According to CCSD(T)//ωB97X-D3(BJ), the gas-phase dissociation AlH(SH) → AlH + SH (remark: not checked against measurements) has a bond dissociation energy (BDE) at 0 K of 2.59 eV.
According to B2GP-PLYP-D3(BJ)//ωB97X-D3(BJ), the gas-phase dissociation RuI2(CO)2 → RuI2(CO) + CO (remark: not checked against measurements) has a bond dissociation energy (BDE) at 0 K of 2.11 eV.